When half-Heusler LiInGe is calculated with PET-OMAD-S (machine-learned potential), the atomic volume is 20.7 Å3/atom.